Simulation summary

Within DFT-PBE, TaMnSr₂O₆ (I4/m, No. 87) is found to have a formation energy of -2.70 eV/atom.
Within r²SCAN+rVV10, HfSnSe3 (Pnma) is found to have a density of 6.61 g/cm³, an energy above competing phases of 0 meV/atom and a cohesive energy of 4.77 eV/atom.
Within DFT (r2SCAN), europium(II) orthosilicate (Eu₂SiO₄) (Fddd, No. 70) is found to have a formation energy of -3.19 eV/atom.
Within DFT (r2SCAN), CeCo9Si4 (I4/mcm) is found to have a volume of 12.2 Å³/atom.
Within DFT (r2SCAN), CsKBe2O3 (C2/m) is found to have a density of 3.13 g/cm³, an energy above competing phases of 28 meV/atom and a cohesive energy of 4.79 eV/atom.
Within r²SCAN+rVV10 with independent particles and HSE06's gap, where absorption reaches 1 per μm, PdK₃P₂I (P2₁/m, No. 11) (gap: HSE06, wavelength: 589, thickness: 500) (remark: by direct transitions alone, 0.46 eV above the indirect gap) is found to have a photon energy at which absorption reaches 1 per μm of 2.36 eV.
Sn₂KI₅ (Ima2, No. 46) was studied in r²SCAN+rVV10, where its density equals 4.99 g/cm³ and its cohesive energy equals 2.71 eV/atom.
Within r²SCAN+rVV10, LiBiS2 (R-3m) is found to have a volume of 21.2 Å³/atom.
W₃Ta₅ (P4/mmm, No. 123) was studied in DFT (r2SCAN), where its density equals 17.64 g/cm³, its energy above competing phases equals 2 meV/atom and its states at Fermi level equals 0.86 per eV per atom.
TlPdZrLi (F-43m, No. 216) was studied in evGW0, where its computed band gap equals 0.74 eV.
Within DFT (r2SCAN), Na2CuP (Cmcm) is found to have a change of the gap with temperature near 300 K at a fixed lattice, with r2SCAN's phonons of -0.128 meV/K.
δ-WN (P-6m2) was studied in DFT (r2SCAN), where its density equals 16.13 g/cm³, its cohesive energy equals 6.53 eV/atom and its states at Fermi level equals 0.492 per eV per atom. Measurements on it find a density of 15940 kg/m³ (hexagonal).